* ordered NaSe0.5S0.5 [P63mc, hexagonal]: r2SCAN mean electron mass 0.42 electron masses
* Ga2SiSe [I-42d]: PBEsol (remark: doubtful) mean electron mass 0.07 electron masses
* InI3, freestanding sheet: PBEsol mean electron mass 1.09 electron masses
* K2CaTiSe4 [P2/m]: r2SCAN mean electron mass 0.65 electron masses